Simulation summary

Crystal  System  Method  Remark  Result
non-crystalline Ga-Zn oxide of metal composition Ga:Zn = 1:5  O atom (bonded to 1 Ga and 3 Zn; to 1 Ga and 2 Zn without the defect; 2.84 Å from the defect) at interstitial H (charge -1; as a hydroxyl; nearest metals Zn at 2.3 Å, Zn at 2.4 Å, Zn at 2.6 Å, Ga at 2.6 Å and Zn at 2.6 Å)  LAK on r²SCAN geometries  such values missed their lab check; a learned potential made the glass; metals trap two of the electrons, and in HSE06 such forms are almost never as stable as charge +1; includes a lasting rearrangement of the glass  quadrupole coupling C_Q of ¹⁷O 2.79 MHz
amorphous In-Ga oxide (In:Ga = 2:1)  O atom (bonded to 2 In and 2 Ga at 1.90 to 2.33 Å), defect-free, quenched sample 8  r²SCAN  such values missed their lab check; a learned potential made the glass  quadrupole coupling C_Q of ¹⁷O -1.95 MHz; field-gradient asymmetry η 0.44
non-crystalline Ga-Zn oxide of metal composition Ga:Zn = 1:2  O atom (bonded to 1 Ga and 2 Zn; 2.64 Å from the defect) at an O vacancy (charge 0; the missing O was bonded to 1 Ga and 3 Zn; nearest metals Ga at 1.4 Å, Zn at 1.6 Å, Zn at 2.2 Å, Zn at 2.3 Å and Zn at 3.2 Å)  r²SCAN  such values missed their lab check; a learned potential made the glass  quadrupole coupling C_Q of ¹⁷O 4.90 MHz; field-gradient asymmetry η 0.51
non-crystalline Ga-Zn oxide of metal composition Ga:Zn = 5:1  O atom (bonded to 1 Ga and 2 Zn; 3.73 Å from the defect) at an O vacancy with one H 2.0 Å away (charge -1; as H on metal; the missing O was bonded to 3 Ga; the metals nearest to the vacant site are Ga at 1.2 Å, Ga at 1.5 Å, Ga at 2.9 Å, Ga at 3.3 Å and Ga at 3.5 Å)  HSE06 on r²SCAN geometries  such values missed their lab check; a learned potential made the glass; metals trap two of the electrons; includes a lasting rearrangement of the glass  quadrupole coupling C_Q of ¹⁷O 4.31 MHz
amorphous In-Zn oxide (In:Zn = 1:1)  O atom (bonded to 2 In and 2 Zn; 3.33 Å from the defect) at an O vacancy (charge +2; the missing O was bonded to 2 In and 2 Zn; nearest metals Zn at 2.4 Å, In at 2.5 Å, Zn at 2.7 Å, In at 2.8 Å and Zn at 2.9 Å)  HSE06 on r²SCAN geometries  such values missed their lab check; a learned potential made the glass  quadrupole coupling C_Q of ¹⁷O -2.76 MHz
non-crystalline In-Ga oxide of metal composition In:Ga = 1:2  O atom (bonded to 2 In and 1 Ga; 3.50 Å from the defect) at an O vacancy holding two H (charge 0; as two H on metals; the missing O was bonded to 3 Ga; nearest metals Ga at 1.9 Å, Ga at 2.3 Å, Ga at 2.4 Å, Ga at 2.9 Å and Ga at 3.0 Å)  r²SCAN  such values missed their lab check; a learned potential made the glass  quadrupole coupling C_Q of ¹⁷O 3.67 MHz; field-gradient asymmetry η 0.45
non-crystalline In-Zn oxide of metal composition In:Zn = 5:1  O atom (bonded to 4 In at 2.10 to 2.27 Å), defect-free, melt-quenched sample 7  r²SCAN  such values missed their lab check; a learned potential made the glass  quadrupole coupling C_Q of ¹⁷O 1.95 MHz; field-gradient asymmetry η 0.37
amorphous phase of In-Ga-Zn-O with 2:3:1 cation stoichiometry  O atom (bonded to 2 In and 1 Ga; 3.39 Å from the defect) at an O vacancy holding one H (charge +1; as H on metal; the missing O was bonded to 1 In and 2 Ga; nearest metals Ga at 1.8 Å, In at 2.2 Å, Ga at 2.5 Å, Ga at 3.4 Å and Ga at 3.8 Å)  r²SCAN  such values missed their lab check; a learned potential made the glass  quadrupole coupling C_Q of ¹⁷O -3.48 MHz; field-gradient asymmetry η 0.47
non-crystalline Ga-Zn oxide of metal composition Ga:Zn = 1:1  O atom (neighbours Ga at 1.90 Å (which has 4 O), Zn at 1.99 Å (4 O), Zn at 2.15 Å (5 O), Zn at 2.21 Å (4 O); 2.55 Å from the defect) at an O vacancy (charge 0; the missing O was bonded to 2 Ga and 1 Zn; nearest metals Zn at 1.5 Å, Ga at 1.6 Å, Ga at 2.5 Å, Zn at 3.0 Å and Ga at 3.3 Å)  LAK on r²SCAN geometries  such values missed their lab check; a learned potential made the glass  quadrupole coupling C_Q of ¹⁷O -4.61 MHz; field-gradient asymmetry η 0.54
amorphous phase of In-Ga-Zn-O with 1:4:1 cation stoichiometry  O atom (bonded to 2 In and 1 Ga; 2.57 Å from the defect) at an O vacancy (charge 0; the missing O was bonded to 1 In and 2 Ga; nearest metals In at 1.2 Å, Ga at 1.6 Å, Ga at 3.2 Å, Ga at 3.3 Å and Ga at 3.4 Å)  HSE06 on r²SCAN geometries  such values missed their lab check; a learned potential made the glass; includes a lasting rearrangement of the glass  quadrupole coupling C_Q of ¹⁷O 5.57 MHz
amorphous phase of In-Ga-Zn-O with 2:1:3 cation stoichiometry  O atom (bonded to 2 In and 2 Zn; 3.62 Å from the defect) at an O vacancy (charge 0; the missing O was bonded to 2 In and 1 Zn; nearest metals In at 1.7 Å, In at 2.2 Å, Zn at 2.4 Å, In at 3.0 Å and In at 3.1 Å)  r²SCAN  such values missed their lab check; a learned potential made the glass  quadrupole coupling C_Q of ¹⁷O 2.95 MHz; field-gradient asymmetry η 0.46
a-InGaZnO₄  O atom (bonded to 3 In and 1 Zn; 2.69 Å from the defect) at an O vacancy holding one H (charge -1; as H on metal; the missing O was bonded to 3 In and 1 Zn; nearest metals In at 2.1 Å, In at 2.1 Å, In at 2.4 Å, Zn at 2.4 Å and Zn at 3.0 Å)  HSE06 on r²SCAN geometries  such values missed their lab check; a learned potential made the glass; it may ionize in a larger cell; metals trap two of the electrons, and in HSE06 such forms are almost never as stable as charge +1  quadrupole coupling C_Q of ¹⁷O 2.38 MHz
amorphous phase of In-Ga-Zn-O with 3:2:1 cation stoichiometry  O atom (bonded to 2 In and 2 Ga; 3.39 Å from the defect) at an O vacancy holding one H (charge +1; as H on metal; the missing O was bonded to 2 In, 1 Ga and 1 Zn; nearest metals Ga at 1.9 Å, Zn at 2.1 Å, In at 2.3 Å, In at 2.7 Å and In at 3.2 Å)  HSE06 on r²SCAN geometries  such values missed their lab check; a learned potential made the glass  quadrupole coupling C_Q of ¹⁷O 2.84 MHz
non-crystalline Ga-Zn oxide of metal composition Ga:Zn = 2:1  O atom (bonded to 2 Ga and 1 Zn; 2.59 Å from the defect) at interstitial H (charge -1; as H on metal; nearest metals Ga at 1.5 Å, Ga at 2.6 Å, Ga at 2.8 Å, Ga at 3.1 Å and Zn at 3.1 Å)  HSE06 on r²SCAN geometries  such values missed their lab check; a learned potential made the glass; usually not the lowest form at this charge; includes a lasting rearrangement of the glass  quadrupole coupling C_Q of ¹⁷O 6.01 MHz